## AgGe₂As₃ (space group #9)
r²SCAN results
plasma frequency: 1.02 eV
rms Fermi velocity: 4.16 ×10⁵ m/s
resistivity times mean free path: 215 ×10⁻¹⁶ Ω m²
lowest plasma frequency: 0.81 eV
highest plasma frequency: 1.32 eV
resistivity times mean free path along best axis: 130 ×10⁻¹⁶ Ω m²